First-principles data

amorphous In-Ga-Zn oxide (In:Ga:Zn = 3:1:1), Ga atom (bonded to 4 O; 3.54 Å from the defect) at an O vacancy (charge +2; the missing O was bonded to 3 In; nearest metals In at 2.2 Å, In at 2.5 Å, In at 3.1 Å, Ga at 3.5 Å and In at 3.5 Å) / LAK on r2SCAN geometries (remark: such values missed their lab check; a learned potential made the glass) / quadrupole coupling C_Q of ⁷¹Ga -23.1 MHz
Si<sub>2</sub>CN<sub>4</sub> in Aea2, Re incorporated on the Si sublattice (Re<sub>Si</sub>) / DD-RSH-CAM (remark: spin-orbit coupling matters here, and is left out; less sure for a partly filled d or f shell; the carriers may be the host's own; a charge may not be stable) / transition level above valence band (-1/-3) 5.89 eV / transition level below conduction band (-1/-3) 1.57 eV / transition level above valence band (-3/-4) 6.98 eV / transition level below conduction band (-3/-4) 0.48 eV
amorphous HfF4, ligand transfer F* + TiCl4 → Cl* + TiFCl3, which hands Cl to a top Hf atom (originally bonded to 6 F), 1.39 nm² cell / r2SCAN+rVV10 (remark: one site of one small amorphous model) / zero-point correction to the activation barrier (from the adsorbed state) 0.00 eV / zero-point correction to the transition-state energy (relative to the separated reactants) 0.03 eV / zero-point correction to the adsorption energy before reaction 0.04 eV / zero-point correction to the reaction energy (from the separated reactants to the separated products) 0.00 eV
clean (110) surface of tungsten, band of the C-C stretch of CH bonded to two C and W (mixed with the bend of CH bonded to two C and three W; the lower in wavenumber of 2 such; 2 modes per cell) at the reacting site after the step RuCp2 → Ru(C5H5)* + C5H5*, 1.1 nm² cell / DFT-PBEsol (remark: not checked against measurements; the product may have lower forms) / infrared intensity (per cell, field normal to the surface) 1.7 km/mol
Ti<sub>2</sub>N (titanium nitride) in P4<sub>2</sub>/mnm, Br hopping between interstitial positions / r2SCAN+rVV10 on rescaled r2SCAN geometries (remark: not checked against measurements; the small cell strains the saddle, raising its energy) / migration barrier for diffusion in three dimensions (without zero-point energy) 2.44 eV / migration barrier for diffusion in three dimensions (with zero-point energy from r2SCAN) 2.43 eV
4H-SiC, complex of Ge incorporated on the Si sublattice and Mg incorporated on the Si sublattice (Ge<sub>Si</sub>–Mg<sub>Si</sub>), on the hexagonal site of Si and the quasi-cubic site of Si, net spin 1 μB at charge -1 and 0 μB at charge -2 / DFT (r2SCAN) (remark: the pair isn't bound at some charges; such barriers missed their lab check, and real ones can be far lower) / classical capture barrier from the configuration-coordinate curves (electron capture at charge -1) 1.08 eV / Marcus capture barrier (electron capture at charge -1) 1.87 eV / Marcus capture barrier (hole capture at charge -2) 0.41 eV
second transition state in the aqueous cleavage of the Si-O bond of Si(CH<sub>3</sub>)F<sub>2</sub>-OSiH<sub>3</sub> (a low-k organosilicate cluster model) by HF<sub>2</sub>⁻, 3 further explicit waters, etchant at 1 mol/L, associative path; at this point: H transfer / B3LYP-D4/C-PCM (remark: the vibrations don't confirm a saddle) / Si-O distance (bond to the leaving group) 1.877 Å / magnitude of the imaginary frequency 28 cm-1
a Si dangling bond (backed by three N) with P in place of the Si near the interface of Si3N4 on the polar faces of Al0.25Ga0.75N, 1.0 Å into the amorphous Si3N4 from interface 2, the N face, (000-1), of Al0.25Ga0.75N against Si3N4 / TASK (remark: one site in one model; shallow levels aren't counted; the defect moves or rebonds away from this site) / stable charge with the Fermi level at the VBM of Al0.25Ga0.75N 2 e / stable charge with the Fermi level at the CBM of Al0.25Ga0.75N -2 e
C<sub>2</sub>H<sub>4</sub> on the GaN(0001) surface with 3/4 ML OH and 1/4 ML H<sub>2</sub>O on the top Ga atoms, coverage 0.95 per nm², intact / r2SCAN+rVV10 (remark: the slab has an unscreened polarization field; the surface is metastable, as it has a lower form) / shortest nonbonded distance from adsorbate C to surface H 2.36 Å / largest change in C-C bond length on adsorption 0.003 Å / largest change in C-H bond length on adsorption 0.001 Å
reaction Ru(CH2CHCHCH2)(PhEt)* → Ru(CH2CHCHCH)(PhEt)* + H* on Ru(0001) precovered with 3.8 NH per nm², 1.59 nm² cell, PhEt: ethylbenzene / optB88-vdW//rev-vdW-DF2 (remark: the same calculation in rev-vdW-DF2 missed its lab check on clean surfaces' barriers; a bond is so stretched that an adsorbate may be little more than its pieces) / activation barrier from the adsorbed reactant 0.70 eV
amorphous In-Zn-O with In:Zn = 2:1, O atom (bonded to 4 In; 3.21 Å from the defect) at an O vacancy with one H 3.8 Å away (charge -1; as H on metal; the missing O was bonded to 3 In and 1 Zn; the metals nearest to the vacant site are Zn at 1.8 Å, In at 1.8 Å, In at 2.2 Å, Zn at 2.9 Å and In at 3.2 Å) / DFT (r2SCAN) (remark: not checked against measurements; a learned potential made the glass; it may ionize in a larger cell; metals trap two of the electrons, and in HSE06 such forms are almost never as stable as charge +1; without the cell's charged background, about 0.2 eV higher per unit of positive charge; with the core hole its sign may differ) / initial-state O 1s binding-energy shift (relative to its element's mean in the defect-free film) -0.07 eV / initial-state O 1s binding-energy shift (relative to the same atom without the defect) 0.12 eV
aqueous conversion of [Co(C2H6NO)(H2O)4]²⁺ (octahedral, singlet, ligand bound by 1 alcohol O and 1 amine N) to [Co(C2H7NO)(OH)(H2O)3]²⁺ (octahedral, singlet, ligand bound by 1 alcohol OH and 1 amine N, protonated at coordinated alcohol O), balanced by liquid water; ligand, in any protonation state: ethanolamine / ωB97M-V/SMD//B3LYP-D4 with no outer waters (remark: not checked against measurements) / standard Gibbs energy change at 25 °C 2.9 kJ/mol